| compound | system | theory | remark | log10 γ (reaction probability per gas-phase collision with the surface, no blocking by the layer, 300 °C) |
|---|---|---|---|---|
| the reaction Mo(C6H6)2* → Mo(cyclo[CCHCHCHCHCH])(C6H6)* + H* on Mo(321) precovered with 1.2 C6H6 per nm² | 1.67 nm² cell | harmonic transition-state theory on r2SCAN+rVV10//rev-vdW-DF2 | the same calculation in rev-vdW-DF2 missed its lab check on clean surfaces' barriers; DFT didn't follow the whole path; may be too fast, as any rise to the separated fragments isn't counted | 0.0 |
| the reaction CH3OH* → CH2OH* + H* on Ir(111) precovered with 1.9 hfac per nm² | 1.61 nm² cell, hfac: hexafluoroacetylacetonate | harmonic transition-state theory on optB88-vdW//rev-vdW-DF2 | the same calculation in rev-vdW-DF2 missed its lab check on clean surfaces' barriers; any barrier to entering the layer is left out | -4.4 |
| HCOOH* → HCOO* + H* on Ru(10-15) precovered with 1.2 dmbd nm⁻² | 1.69 nm² cell, dmbd: 2,3-dimethylbutadiene | harmonic transition-state theory on RPBE//rev-vdW-DF2 | any barrier to entering the layer is left out | -0.7 |
| BH<sub>3</sub>* → BH<sub>2</sub>* + H* on Rh(111) at an hfac precoverage of 1.3 nm⁻² | 1.57 nm² cell, hfac: hexafluoroacetylacetonate | harmonic transition-state theory on optB88-vdW//rev-vdW-DF2 | the same calculation in rev-vdW-DF2 missed its lab check on clean surfaces' barriers; any barrier to entering the layer is left out | 0.0 |